Simulation summary

[PBEsol on r2SCAN geometries] Nb on Zr's site in amorphous Zr41Si11N48, mean over sites (remark: not checked against measurements; a learned potential made the glass; sites were chosen for an easy hop of the host's atom): binding energy to a neighbouring Zr vacancy (positive if they attract) = 0.04 eV
[RPBE on r2SCAN geometries] Zn at an Zr site in a-Ni50Zr50, mean over sites (remark: not checked against measurements; a learned potential made the glass; only 1 site gave a value; sites were chosen for an easy hop of the host's atom): binding energy to a neighbouring Zr vacancy (positive if they attract) = -0.10 eV, barrier to hop into a neighbouring Zr vacancy = 0.31 eV
[PBEsol on r2SCAN geometries] Mg on Zr's site in amorphous Ru50Zr50, mean over sites (remark: not checked against measurements; a learned potential made the glass; only 1 site gave a value; sites were chosen for an easy hop of the host's atom): binding energy to a neighbouring Zr vacancy (positive if they attract) = 0.02 eV, barrier to hop into a neighbouring Zr vacancy = 0.23 eV
[PBEsol on r2SCAN geometries] Re at an Zr site in a-Ru50Zr50, mean over sites (remark: not checked against measurements; a learned potential made the glass; only 1 site gave a value; sites were chosen for an easy hop of the host's atom): binding energy to a neighbouring Zr vacancy (positive if they attract) = -0.03 eV, barrier to hop into a neighbouring Zr vacancy = 0.82 eV